Calculated properties

H-terminated Si(100)-(2×1), one H per dimer atom, etch step H2O2(g) → H2O (near the surface, with no covalent bond to it) + O (on the site's own Si and its neighbour Ge), with the surface's Si-Ge (the named bond) parted (the first reaction of H2O2 near the Si-Ge dimer bond of (*Ge)2(*GeH)SiH; Ge in place of three of the site's Si neighbours), 1.18 nm² cell
functional: transition-state theory on HSE06-D3(BJ)//r2SCAN+rVV10
remark: r2SCAN+rVV10 missed its lab check on barriers; another bond may react more easily
log10 of the rate of crossing the barrier in s⁻¹ (from the gas at 1 Torr, per free site, 25 °C): -12.2
log10 of the rate of crossing the barrier in s⁻¹ (from the gas at 1 Torr, per free site, 250 °C): -5.9
log10 of the rate of crossing the barrier in s⁻¹ (from the gas at 1 Torr, per free site, 600 °C): -2.3
log10 of the rate constant of crossing the barrier in s⁻¹ (from the adsorbed state, 25 °C): -5.3
log10 of the rate constant of crossing the barrier in s⁻¹ (from the adsorbed state, 250 °C): 2.0

α-cristobalite SiO2(101) with 4.9 single silanols per nm², reaction O-H* + NbF5 → O-NbF4* + HF (first ligand exchange), 1.63 nm² cell
functional: transition-state theory on rev-vdW-DF2//r2SCAN+rVV10
remark: r2SCAN+rVV10 missed its lab check on barriers; the products lie above the transition state
log10 of the rate of crossing the barrier in s⁻¹ (from the gas at 1 Torr, per free site, 200 °C): 4.2
log10 of the rate of crossing the barrier in s⁻¹ (from the gas at 1 Torr, per free site, 300 °C): 3.5
log10 of the rate of crossing the barrier in s⁻¹ (from the gas at 1 Torr, per free site, 400 °C): 3.0
log10 of the rate constant of crossing the barrier in s⁻¹ (from the adsorbed state, 100 °C): 3.9
log10 of the rate constant of crossing the barrier in s⁻¹ (from the adsorbed state, 200 °C): 5.6
log10 of the rate constant of crossing the barrier in s⁻¹ (from the adsorbed state, 300 °C): 6.7